Simulation summary

crystal & space group & case & method & remark & result \\
\hline
AlNiCoTi & P4$_{2}$22, no. 93 & - & PBEsol+DMFT & - & largest long-lived d-shell local moment in the paramagnetic state 0.188 μ_B; largest instantaneous d-shell moment m$_{inst}$ 1.601 μ_B; QP mass enhancement 1.313 \\
ordered Ca$_{2}$IrCoAl$_{0.5}$Ga$_{0.5}$ & C2, no. 5 & - & PBEsol+DMFT & - & largest long-lived d-shell local moment in the paramagnetic state 0.558 μ_B; largest instantaneous d-shell moment m$_{inst}$ 1.439 μ_B; QP mass enhancement 1.812 \\
GaFe$_{9}$Sc$_{2}$ & P4/mmm, no. 123 & - & PBEsol+DMFT & - & largest long-lived d-shell local moment in the paramagnetic state 1.743 μ_B; largest instantaneous d-shell moment m$_{inst}$ 2.312 μ_B \\
TiNiSi-type CoMnSi & - & - & PBEsol+DMFT & - & largest long-lived d-shell local moment in the paramagnetic state 2.576 μ_B; largest instantaneous d-shell moment m$_{inst}$ 2.980 μ_B \\
L12 FePt3 & Pm-3m & +1.6% uniaxial strain along [111], other dimensions held & PBEsol+DMFT & not the ground state & largest long-lived d-shell local moment in the paramagnetic state 2.950 μ_B; largest instantaneous d-shell moment m$_{inst}$ 3.081 μ_B \\
Y2Mo2O7 & Fd-3m & - & PBEsol+DMFT & - & largest long-lived d-shell local moment in the paramagnetic state 1.678 μ_B; largest instantaneous d-shell moment m$_{inst}$ 2.149 μ_B; QP mass enhancement 4.439 \\
MoAg$_{2}$Br$_{6}$ & R$\bar{3}$, no. 148 & - & PBEsol+DMFT & - & largest long-lived d-shell local moment in the paramagnetic state 2.152 μ_B; largest instantaneous d-shell moment m$_{inst}$ 2.597 μ_B \\
β-MnO$_{2}$ & - & - & PBEsol+DMFT & - & largest long-lived d-shell local moment in the paramagnetic state 2.903 μ_B; largest instantaneous d-shell moment m$_{inst}$ 3.106 μ_B \\
FeOCl & P2/c, no. 13 & lattice fixed to that of FeOBr & PBEsol+DMFT & - & largest long-lived d-shell local moment in the paramagnetic state 4.737 μ_B; largest instantaneous d-shell moment m$_{inst}$ 4.761 μ_B \\
Sc2TaCo & Imm2 & +1% biaxial strain in the (010) plane & PBEsol+DMFT & - & largest long-lived d-shell local moment in the paramagnetic state 0.263 μ_B; largest instantaneous d-shell moment m$_{inst}$ 1.465 μ_B; QP mass enhancement 1.155 \\
FePb4 & P4/mcc & on the lattice of FeSn4 & PBEsol+DMFT & - & largest long-lived d-shell local moment in the paramagnetic state 0.650 μ_B; largest instantaneous d-shell moment m$_{inst}$ 1.851 μ_B; QP mass enhancement 1.513 \\
AuMo$_{4}$GeC$_{2}$ & P$\bar{6}$m2, no. 187 & - & PBEsol+DMFT & - & largest long-lived d-shell local moment in the paramagnetic state 0.083 μ_B; largest instantaneous d-shell moment m$_{inst}$ 1.756 μ_B; QP mass enhancement 1.100 \\
monoclinic VPtSe4 & #12 & - & PBEsol+DMFT & - & largest long-lived d-shell local moment in the paramagnetic state 1.481 μ_B; largest instantaneous d-shell moment m$_{inst}$ 2.237 μ_B; QP mass enhancement 2.765 \\
Ni$_{3}$CoFe$_{6}$ & P4mm, no. 99 & - & PBEsol+DMFT & - & largest long-lived d-shell local moment in the paramagnetic state 2.007 μ_B; largest instantaneous d-shell moment m$_{inst}$ 2.462 μ_B \\
GaRh$_{2}$W & I4/mmm, no. 139 & - & PBEsol+DMFT & - & largest long-lived d-shell local moment in the paramagnetic state 0.054 μ_B; largest instantaneous d-shell moment m$_{inst}$ 1.239 μ_B; QP mass enhancement 1.060 \\
PdCo2PtSn2 & P3m1 & on the lattice of PdCo2PtGe2 & PBEsol+DMFT & - & largest long-lived d-shell local moment in the paramagnetic state 0.297 μ_B; largest instantaneous d-shell moment m$_{inst}$ 1.358 μ_B; QP mass enhancement 1.489 \\
TiSiP & P4/nmm, no. 129 & under uniaxial strain of +0.5% in the [110] direction & PBEsol+DMFT & - & largest long-lived d-shell local moment in the paramagnetic state 0.046 μ_B; largest instantaneous d-shell moment m$_{inst}$ 1.602 μ_B; QP mass enhancement 1.073 \\
VNa$_{2}$S$_{2}$F & C2/m, no. 12 & +1.12% shear, axes [010] and [100] & PBEsol+DMFT & - & largest long-lived d-shell local moment in the paramagnetic state 1.696 μ_B; largest instantaneous d-shell moment m$_{inst}$ 2.295 μ_B; QP mass enhancement 3.180 \\
CoNiFe6 & Cmmm & +2.25% shear strain between [010] and [100] & PBEsol+DMFT & - & largest long-lived d-shell local moment in the paramagnetic state 2.067 μ_B; largest instantaneous d-shell moment m$_{inst}$ 2.495 μ_B \\
SnNi$_{4}$Sb & P4mm, no. 99 & +3% shear, axes [001] and [110] & PBEsol+DMFT & - & largest long-lived d-shell local moment in the paramagnetic state 0.087 μ_B; largest instantaneous d-shell moment m$_{inst}$ 0.980 μ_B; QP mass enhancement 1.429 \\
Pd6IrPt & P4/mmm & - & PBEsol+DMFT & - & largest long-lived d-shell local moment in the paramagnetic state 0.073 μ_B; largest instantaneous d-shell moment m$_{inst}$ 0.781 μ_B; QP mass enhancement 1.084 \\
PdGeS$_{2}$Se & C2/m, no. 12 & - & PBEsol+DMFT & - & largest long-lived d-shell local moment in the paramagnetic state 0.000 μ_B; largest instantaneous d-shell moment m$_{inst}$ 0.813 μ_B \\
Cu$_{3}$CaO$_{4}$ & Cmmm, no. 65 & under uniaxial strain of -0.5% in the [010] direction & PBEsol+DMFT & - & largest long-lived d-shell local moment in the paramagnetic state 0.470 μ_B; largest instantaneous d-shell moment m$_{inst}$ 0.911 μ_B; QP mass enhancement 3.596 \\
Fe$_{2}$Hf & Fd$\bar{3}$m, no. 227 & lattice fixed to that of HfMo$_{2}$ & PBEsol+DMFT & - & largest long-lived d-shell local moment in the paramagnetic state 1.676 μ_B; largest instantaneous d-shell moment m$_{inst}$ 2.372 μ_B; QP mass enhancement 3.591 \\
Au$_{5}$Co & P4/mmm, no. 123 & - & PBEsol+DMFT & - & largest long-lived d-shell local moment in the paramagnetic state 1.799 μ_B; largest instantaneous d-shell moment m$_{inst}$ 1.948 μ_B \\
gupeiite (Fe$_{3}$Si) & - & - & PBEsol+DMFT & - & largest long-lived d-shell local moment in the paramagnetic state 2.298 μ_B; largest instantaneous d-shell moment m$_{inst}$ 2.577 μ_B \\
CoIrZr$_{2}$ & R$\bar{3}$m, no. 166 & lattice fixed to that of Ti$_{2}$IrCo & PBEsol+DMFT & - & largest long-lived d-shell local moment in the paramagnetic state 0.382 μ_B; largest instantaneous d-shell moment m$_{inst}$ 1.434 μ_B; QP mass enhancement 1.314 \\
FeRuBa$_{2}$O$_{6}$ & Fm$\bar{3}$m, no. 225 & - & PBEsol+DMFT & - & largest long-lived d-shell local moment in the paramagnetic state 4.628 μ_B; largest instantaneous d-shell moment m$_{inst}$ 4.665 μ_B \\
ordered Nb$_{0.75}$Ta$_{0.25}$Mo & P4/mmm, no. 123 & - & PBEsol+DMFT & - & largest long-lived d-shell local moment in the paramagnetic state 0.082 μ_B; largest instantaneous d-shell moment m$_{inst}$ 1.755 μ_B; QP mass enhancement 1.089 \\
Co$_{4}$W$_{3}$Ta$_{2}$ & P$\bar{3}$m1, no. 164 & lattice fixed to that of Ta$_{2}$W$_{3}$Mo$_{4}$ & PBEsol+DMFT & - & largest long-lived d-shell local moment in the paramagnetic state 1.250 μ_B; largest instantaneous d-shell moment m$_{inst}$ 1.744 μ_B \\
Au$_{3}$Mo$_{4}$O$_{12}$ & Im$\bar{3}$, no. 204 & (001)-plane biaxial strain: +2% & PBEsol+DMFT & - & largest long-lived d-shell local moment in the paramagnetic state 0.173 μ_B; largest instantaneous d-shell moment m$_{inst}$ 1.647 μ_B; QP mass enhancement 1.183 \\
Ag2Co8Ni & C2/m & - & PBEsol+DMFT & - & largest long-lived d-shell local moment in the paramagnetic state 1.254 μ_B; largest instantaneous d-shell moment m$_{inst}$ 1.748 μ_B; QP mass enhancement 3.394 \\